First-principles data

GW (G0W0 from PBE) run on hexagonal lanthanum oxide, P = 3 GPa finished: calculated direct band gap = 5.305 eV [experiment: La2O3 (C-form, Ia-3): optical gap 5.6 eV (film, onset of strong absorption, UV absorption edge)]
GGA-PBEsol run on Sb2SeTe2, 2D sheet, ε = +1% along the shortest lattice translation, zero transverse strain finished: nearest-neighbor distance averaged over all atoms = 2.935 angstrom, vertical distance between the top and bottom atoms = 7.187 angstrom, minimum first-shell distance around Sb = 2.799 angstrom, maximum distance from Sb to its first-shell neighbors = 3.137 angstrom
GW (G0W0 from PBE) run on LiO2Sb (P4mm) finished: calculated band gap Eg = 2.45 eV
GGA-PBE run on LaN5Y4 (R-3m), biaxial ε∥ = -1%, (0001) plane finished: strain perpendicular to the (0001) plane = 0.513 %
HSE06@PBE run on Ge5N8Si (Pm) finished: calculated direct band gap = 4.122 eV
GGA-PBE run on Li2NbNi3O8 (P63mc), biaxial ε∥ = -1.5%, (0001) plane finished: unit cell dimension a = 5.733 angstrom, unit-cell parameter c = 9.679 angstrom, ρ_calc = 4.953 g/cm³, nearest-neighbor distance averaged over all atoms = 1.884 angstrom, minimum first-shell distance around Ni = 1.874 angstrom, maximum distance from Ni to its first-shell neighbors = 2.047 angstrom
GGA-PBE run on BaSrO2 (R-3m), -3% biaxial strain in the (0001) plane finished: strain perpendicular to the (0001) plane = 2.008 %
GGA-PBE run on GeNi3PtSi3 (Pm) (remark: doubtful: it includes the strain energy of another functional's geometry) finished: E_form = -0.45 eV/atom